{"compound": "amorphous InGaZnO4 of low density (4.75 g/cm³)", "system": "O atom (bonded to 2 Ga and 1 Zn at 1.80 to 2.12 Å), defect-free, quenched sample 6", "method": "DFT-r2SCAN", "remark": "such values missed their lab check; a learned potential made the glass; the sign means little, as η is near 1", "C_Q(¹⁷O) [MHz]": 5.33, "η (EFG)": 0.96}